Computed values

near-interface Zn_Al in an a-Al2O3/a-In3GaZn2O8 stack, 5.2 Å from interface 1 in a-Al2O3, coordinated by 5 O
functional: DFT (r2SCAN)
remark: one site in one model; shallow levels aren't counted
q(EF = E_VBM), a-In3GaZn2O8: 0.00 e
stable charge q with the Fermi energy at the amorphous In3GaZn2O8 conduction-band edge: -1 e

(0001) face of 4H-SiC fully covered with OH, one on each surface Si atom, ordered monolayer of the aminosilane C10H12F5NSi (O-H* + R-SiMe2(NMe2) → O-SiMe2R* + HNMe2, R = pentafluorophenyl), molecules packed at 2.04 per nm², 1 to a cell
functional: rev-vdW-DF2
remark: this kind of calculation missed its lab check; on the hexagonally stacked one of this polytype's two terraces
ML thickness (top atom of uncoated substrate to top atom of film, leaving out H): 5.2 Å